Crystal & Theory & Remark & Reaction threshold energy from thermochemistry at 0 K [eV] \\
\hline
gas-phase dissociative electron attachment e⁻ + RhCp2 → RhCp + Cp⁻ & ωB97M-V//ωB97X-D3(BJ) & not checked against measurements & 1.90 \\
gas-phase dissociative electron attachment e⁻ + Ti(NEtMe)3 → Ti(NEtMe)2⁻ + NEtMe & B2GP-PLYP-D3(BJ)//ωB97X-D3(BJ) & not checked against measurements & 3.47 \\